At the r²SCAN level, an O atom (bonded to 3 In and 1 Zn; 2.52 Å from the defect) at interstitial H (charge -1; as H on metal; nearest metals In at 1.8 Å, In at 2.0 Å, Ga at 2.7 Å, Zn at 2.7 Å and Zn at 3.0 Å) in glassy InGaZnO4 (remark: such values missed their lab check; a learned potential made the glass; usually not the lowest form at this charge; includes a lasting rearrangement of the glass) shows a NQCC C_Q for ¹⁷O of -2.51 MHz and an EFG asymmetry parameter η of 0.87.